Calculated properties

crystal, space group, case, theory, remark, result
trigonal Zr3C2N, "P-3m1, trigonal", -, HSE06, -, density of states within about 0.2 eV of the Fermi level 0.141 states/eV per atom
rock-salt HgS, Fm-3m, -, HISS, -, density of states within about 0.2 eV of the Fermi level 0.287 states/eV per atom; mean Fermi velocity 4.732 10⁵ m/s
tetragonal Hf2Ge, "I4/mcm, tetragonal", "+3% shear, axes [001] and [110]", r²SCAN+rVV10, -, density of states within about 0.2 eV of the Fermi level 0.322 states/eV per atom
MnCo4Ga3, R-3m, -, HSE06, -, density of states within about 0.2 eV of the Fermi level 0.370 states/eV per atom; spin polarisation near the Fermi level -41.61 %; largest spin moment on one atom 4.007 μB
orthorhombic TaRuAgNi, "Pmmm, orthorhombic", -, HSE06, -, density of states within about 0.2 eV of the Fermi level 0.156 states/eV per atom; mean Fermi velocity 4.441 10⁵ m/s
tetragonal ZrGe2CuN, "P4/mmm, tetragonal", -, r2SCAN, -, density of states within about 0.2 eV of the Fermi level 0.320 states/eV per atom
ZrAgGa2, P4/mmm, +1.5% biaxial strain in the (001) plane, HSE06, -, "density of states within about 0.2 eV of the Fermi level 0.287 states/eV per atom; mean Fermi velocity 7.778 10⁵ m/s; energy relative to the unstrained cell 3.865 meV/atom; mean in-plane stress, positive in tension 2.410 GPa"
HfCoP, P-62m, on the lattice of NbCoP, LDA, -, density of states within about 0.2 eV of the Fermi level 0.578 states/eV per atom
orthorhombic TiTaPtAl3, "Amm2, orthorhombic", -, HSE06, -, density of states within about 0.2 eV of the Fermi level 0.289 states/eV per atom
Au5In, P-62m, -, LDA, -, density of states within about 0.2 eV of the Fermi level 0.288 states/eV per atom
monoclinic Sn4PbGeSi2, "Cm, monoclinic", (001) plane strained biaxially by +3%, rev-vdW-DF2, -, "density of states within about 0.2 eV of the Fermi level 0.180 states/eV per atom; energy relative to the unstrained cell 11.61 meV/atom; mean in-plane stress, positive in tension 1.910 GPa"
orthorhombic Sr2Au, "Pnnm, orthorhombic", -, OFR2, -, density of states within about 0.2 eV of the Fermi level 0.617 states/eV per atom
cubic VRu2Mg, "Fm-3m, cubic", under 10 GPa, PBEsol, -, density of states within about 0.2 eV of the Fermi level 0.850 states/eV per atom; mean Fermi velocity 3.631 10⁵ m/s
BaPtGa, P63/mmc, -, PBEsol+SOC, doubtful, density of states within about 0.2 eV of the Fermi level 0.705 states/eV per atom
trigonal BaGa2Si2, "P-3m1, trigonal", fixed BaAl2Si2 cell, PBEsol, -, "density of states within about 0.2 eV of the Fermi level 0.252 states/eV per atom; Drude plasma energy (mean over directions) 2.949 eV; Drude plasma energy (in the basal plane) 3.235 eV; Drude plasma energy (along c) 2.273 eV; resistivity times mean free path, ρλ (mean over directions) 35.80 10⁻¹⁶ Ω m²; resistivity times mean free path, ρλ (in the basal plane) 31.32 10⁻¹⁶ Ω m²"
trigonal TiTaGaC, "P-3m1, trigonal", (0001) plane strained biaxially by +3%, HSE06, -, "density of states within about 0.2 eV of the Fermi level 0.275 states/eV per atom; energy relative to the unstrained cell 28.80 meV/atom; mean in-plane stress, positive in tension 10.30 GPa"
tetragonal LaMn2Ga2, "I4/mmm, tetragonal", -, PBEsol+SOC, not the ground state, "density of states within about 0.2 eV of the Fermi level 1.016 states/eV per atom; largest spin moment on one atom 3.381 μB; largest orbital moment on one atom, in size 0.004 μB"
orthorhombic MgNiTh2N4, "Pmm2, orthorhombic", "+3% shear, axes [001] and [100]", r2SCAN, -, density of states within about 0.2 eV of the Fermi level 0.191 states/eV per atom; energy relative to the unstrained cell 0.931 meV/atom; shear stress 0.672 GPa
monoclinic Pd2AuIn4, "C2/m, monoclinic", "+3% shear, axes [010] and [001]", mBEEF, -, density of states within about 0.2 eV of the Fermi level 0.388 states/eV per atom
orthorhombic Ti5Ge, "Cmmm, orthorhombic", fixed Ti5Sn cell, LDA, -, density of states within about 0.2 eV of the Fermi level 1.323 states/eV per atom
TiPtCu4, F-43m, -, r²SCAN+SOC, -, density of states within about 0.2 eV of the Fermi level 0.355 states/eV per atom
cubic PtAg3, "Pm-3m, cubic", -, OFR2, -, density of states within about 0.2 eV of the Fermi level 0.322 states/eV per atom; mean Fermi velocity 8.906 10⁵ m/s
tetragonal Fe2CuAl3, "P4/mmm, tetragonal", "+1.5% [110] uniaxial strain, lateral dimensions fixed", WC, -, density of states within about 0.2 eV of the Fermi level 0.819 states/eV per atom; spin polarisation near the Fermi level -16.81 %; largest spin moment on one atom 0.107 μB
Ga4PAs2N, Amm2, -, r2SCAN, -, density of states within about 0.2 eV of the Fermi level 0.070 states/eV per atom